Simulation summary

rev-vdW-DF2 predicts that BiCdO2I [I4mm] has a density of 7.69 g/cm³ and an energy above competing phases of 35 meV/atom.
r²SCAN predicts that ordered Ba$_{0.75}$Sr$_{0.25}$O [No. 47] has a density of 5.77 g/cm³ and a cohesive energy of 5.20 eV/atom.
r²SCAN gives ZnBaO$_2$ [No. 63] a density of 6.29 g/cm³ and a cohesive energy of 4.55 eV/atom.
r2SCAN+rVV10 predicts that LiBr2 [I4/mmm] has a density of 3.34 g/cm³, an energy above competing phases of 84 meV/atom and a cohesive energy of 2.60 eV/atom.
HSE gives Ba4Hf3PoO12 [P4/mbm] a density of 8.19 g/cm³ and an energy above competing phases of 17 meV/atom.
r2SCAN+rVV10 gives ThTe [No. 187] a density of 9.47 g/cm³, an energy above competing phases of 30 meV/atom, a cohesive energy of 5.68 eV/atom and a states at Fermi level of 0.31 per eV per atom. As measured, ThTe (CsCl type, Pm-3m) has a density of 10.61 g/cm³ (X-ray density).
r²SCAN gives SnCdO$_3$ [No. 62] a density of 7.65 g/cm³, an energy above competing phases of 9 meV/atom and a cohesive energy of 4.21 eV/atom. Measurements on it find a density of 7.615 g/cm³ (perovskite type, X-ray cell volume).
r2SCAN+rVV10 predicts that Sn$_4$O$_9$P$_2$ [No. 122] has a density of 4.30 g/cm³ and a cohesive energy of 4.99 eV/atom.